Calculated properties

## monoclinic TlSmW2O8 [C2/c]
DFT-HSE06 results
remark: 4f levels left out
calculated Eg^dir: 4.45 eV

## AgAlP2S6 [C2]
the RPA on parting layers (on PBEsol's orbitals, with r²SCAN+D4's spacing and relaxation) results
E_exf (RPA): 14.8 meV/Å^2

## SrZn2P2 [P-3m1]
derived from a search for surface states (r²SCAN) results
fraction of the bulk semilocal band gap retained at the surface: 100 %

## orthorhombic Y3C2 [Fddd]
DFT-PBEsol results
net spin moment: 0.19 μB/atom

## CuAu-ordered Ga2AsP [P-4m2]
DFT-r2SCAN results
ρ: 4.76 g cm⁻³
E_hull (compound itself excluded from the hull): 8 meV per atom

## cubic Sr3Au4Al4 [I-43m]
DFT-PBEsol results
ρ: 7.59 g cm⁻³
E_hull (compound itself excluded from the hull): 7 meV per atom
Fermi-level density of states: 0.81 per eV per atom

## KPtSb2 [R3m]
r²SCAN+rVV10 results
cell volume per atom: 28.5 Å³ per atom

## cubic Nb6AuSb (111) surface [Pm-3]
DFT-r2SCAN results
E_surf: 1.97 J/m²

## rhombohedral Mg2FeAlTi2(PO4)6 [R3]
r²SCAN+U results
bulk modulus B0: 141 GPa

## orthorhombic AgZnGaSe3 [C2221]
DD-RSH-CAM with spin-orbit coupling results
calculated Eg: 2.03 eV

## pyrite-type cadmium peroxide
DFT-r2SCAN results
effective hole mass mh* along the direction of largest mass: 1.24 mₑ
separation ΔE between the top valence band and the next lower band at the hole band edge: 0.00 eV
minimum VB1–VB2 splitting over states near the VBM: 0.00 eV
energy separation between the VBM and the opposite-spin valence band edge: 0.00 eV

## monoclinic neodymium orthoarsenate [P21/c], Bi_As
the study of a defect in HSE06 (with r²SCAN's lattice and size correction) results
remark: 4f levels left out
HSE06 donor charge transition level below the conduction band minimum: 5.10 eV
acceptor transition level of the defect above the valence band maximum (HSE06): 3.16 eV
HSE06 energy separation between the deepest defect level and the nearest band edge: 3.14 eV

## orthorhombic Hf4GaC2 [Cmcm]
r²SCAN+rVV10 results
ρ: 12.29 g cm⁻³
E_hull (compound itself excluded from the hull): 35 meV per atom
crystal binding energy relative to isolated atoms: 7.31 eV per atom
Fermi-level density of states: 0.41 per eV per atom

## triclinic Sc5Te2 [P-1], without spin polarization
DFT-r2SCAN results
cell volume per atom: 24.5 Å³ per atom

## monoclinic Dy3Sc2S7 [C2/m]
DFT-r2SCAN results
cell volume per atom: 21.1 Å³ per atom

## triclinic CoZr7O16 [P1]
DFT-r2SCAN results
ρ: 5.65 g cm⁻³
E_hull (compound itself excluded from the hull): 86 meV per atom
crystal binding energy relative to isolated atoms: 7.08 eV per atom

## cubic Dy6Mn23 [Fm-3m]
DFT-r2SCAN results
remark: 4f moments left out
net spin moment: 1.20 μB/atom
measured: saturation moment per atom 1.78 μB

## orthorhombic Tl2Cu2SnTe4 (110) surface [Fmm2]
DFT-r2SCAN results
E_surf: 0.17 J/m²

## orthorhombic Ir2VTe2 [Pbam]
r²SCAN+rVV10 results
ρ: 11.43 g cm⁻³
E_hull (compound itself excluded from the hull): 222 meV per atom
crystal binding energy relative to isolated atoms: 5.29 eV per atom
Fermi-level density of states: 0.76 per eV per atom

## cubic PtSnSe (110) surface [P213]
DFT-r2SCAN results
E_surf: 1.07 J/m²

## tetragonal ScPd4In3 [I4/mmm]
DFT-r2SCAN results
ρ: 9.71 g cm⁻³
E_hull (compound itself excluded from the hull): -4 meV per atom
crystal binding energy relative to isolated atoms: 4.18 eV per atom
Fermi-level density of states: 0.33 per eV per atom

## orthorhombic HfCoAs [Pnma]
DFT-PBEsol results
ρ: 12.00 g cm⁻³
E_hull (compound itself excluded from the hull): -176 meV per atom
Fermi-level density of states: 0.12 per eV per atom

## hexagonal Zr6CoAl2 [P-62m]
DFT-r2SCAN results
lowest formation energy of an AB + BA antisite defect pair: 0.71 eV

## tetragonal PbLaO [P4/nmm]
DFT-r2SCAN results
shear modulus G: 26 GPa
tensile modulus: 68 GPa